| formula | symmetry | case | method | remark | result |
|---|---|---|---|---|---|
| (-111) facet of monoclinic HfO2, bare before replacement of O by 2 Br at 0.8 nm⁻² | - | recoil ejection of HfBr2 from the surface, whole-group outward normal kick of HfBr2 (shared ligands counted), surface bonds 5 Hf-O + 3 Br-Hf, Hf depth 1.98 Å below the highest atom, 1.31 nm² cell at 0 K | r²SCAN | not checked against measurements | frozen-atom removal energy (to take neutral HfBr2 far away with every atom frozen) 19.48 eV |
| gaseous TaF4(NCO) | - | name: tetrafluoro(isocyanato)tantalum | G0W0@ωB97X-D3(BJ)//ωB97X-D3(BJ) | not checked against measurements | binding energy of occupied level 1 (counted from the highest, with levels of like energy grouped) 12.6 eV; binding energy of occupied level 2 (counted from the highest, with levels of like energy grouped) 14.8 eV; binding energy of occupied level 3 (counted from the highest, with levels of like energy grouped) 15.2 eV; binding energy of occupied level 4 (counted from the highest, with levels of like energy grouped) 15.5 eV; binding energy of occupied level 5 (counted from the highest, with levels of like energy grouped) 16.1 eV; binding energy of occupied level 6 (counted from the highest, with levels of like energy grouped) 16.8 eV |
| 4H-SiC | P63mc | Mg on Si's site next to P on Si's site, 4H polytype, charge 0, spin 1/2, on the quasi-cubic site of Si and the quasi-cubic site of Si, about C1 symmetry | PBEsol on HSE06 geometries | - | net spin on all the C atoms 0.88 electrons; net spin on all the Mg atoms 0.04 electrons; net spin on all the P atoms 0.00 electrons; net spin on all the Si atoms 0.07 electrons |
| Mo at the Rh(111)/bcc Ta(110) coincidence interface | - | 0.75 nm² of interface per solute atom, supercell with 6:5 surface cells, rotation angle 19.5°, in-plane strains in Ta of -0.4% and -2.4% | r²SCAN | not checked against measurements; an idealized interface, with no sites tried inside the Ta | segregation energy from a substitutional site in bulk Rh (negative if bound) (most stable site) 0.11 eV |
| Bi_Ta substitutional defect in amorphous Ta4N5 | - | unweighted average over sites | RPBE on r2SCAN geometries | not checked against measurements; a learned potential made the glass; only 2 sites gave a value; sites were chosen for an easy hop of the host's atom | barrier to hop into a neighbouring Ta vacancy 1.19 eV |
| beta-Si3N4 (0001) (clean surface) | - | Sn atom (bonded to 4 N, and to N of the surface) of intact adsorbed Sn(NMe2)4, θ = 0.67 nm⁻² | HSE06 ΔSCF on r2SCAN+rVV10 geometries | its lab check passed, but had no case like this; the surface is metastable, as it has a lower form; its calibration, in a metal, may not carry over; less sure, as electrons probably drifted into a level that the hole pulls down | core-level Sn 3d5/2 binding energy (from the vacuum level of the adsorbate-free surface, calibrated to one measured line) 492.86 eV |
| amorphous In-Ga-Zn-O (In:Ga:Zn = 5:1:6) | - | O atom (bonded to 1 In and 3 Zn; 3.49 Å from the defect) (the higher in shift of 2 such) at an O vacancy with one H 3.7 Å away (charge -1; as H on metal; the missing O was bonded to 2 In and 2 Zn; the metals nearest to the vacant site are Zn at 1.8 Å, In at 2.0 Å, Zn at 2.3 Å, In at 2.7 Å and In at 3.4 Å) | r²SCAN | not checked against measurements; a learned potential made the glass; it may ionize in a larger cell; metals trap two of the electrons, and in HSE06 such forms are almost never as stable as charge +1; without the cell's charged background, about 0.2 eV higher per unit of positive charge; with the core hole its sign may differ | initial-state O 1s binding-energy shift (relative to its element's mean in the defect-free film) -0.05 eV; initial-state O 1s binding-energy shift (relative to the same atom without the defect) -0.11 eV |
| zinc-blende AlP | F-43m | Nb on Al's site | r²SCAN | - | Bader charge of the Nb atom (defect charge +2) 1.62 e; Bader charge of the Nb atom (defect charge +1) 1.50 e; Bader charge of the Nb atom (defect charge 0) 1.33 e |
| HfZrO4 | Pc | vacancy of O next to a vacancy of O, on the O site with 2 Hf + 2 Zr neighbours at a mean 2.19 Å and the O site with 2 Hf + 2 Zr neighbours at a mean 2.19 Å, net spin 1 μB at charge -1 and 0 μB at charge -2, in a metastable form at charge -2 | HSE | one charge is never the lowest (negative U); such barriers missed their lab check, and real ones can be far lower | classical capture barrier from the configuration-coordinate curves (electron capture at charge -1) 0.01 eV; Marcus capture barrier (electron capture at charge -1) 0.02 eV |
| rhombohedral LaAlO3 | R-3c | Hf on Al's site next to interstitial H, in its lowest form at each charge | HSE | not checked against measurements | transition level above valence band (+1/0) 1.93 eV |
| gaseous Y(NMe2)3 | - | name: tris(dimethylamido)yttrium | ωB97X-D3(BJ) | - | Hirshfeld charge on the Y atom 0.81 e; Hirshfeld charge on each dimethylamido ligand -0.27 e |
| a-InGaO (In:Ga = 1:2) | - | In atom (bonded to 5 O; 3.48 Å from the defect) at interstitial H (charge -1; as H on metal; nearest metals Ga at 1.6 Å, Ga at 1.8 Å, Ga at 2.9 Å, Ga at 3.1 Å and In at 3.2 Å) | r²SCAN | not checked against measurements; a learned potential made the glass; usually not the lowest form at this charge; includes a lasting rearrangement of the glass; without the cell's charged background, about 0.2 eV higher per unit of positive charge; with the core hole its sign may differ | initial-state In 1s binding-energy shift (relative to its element's mean in the defect-free film) -0.37 eV; initial-state In 1s binding-energy shift (relative to the same atom without the defect) -0.05 eV |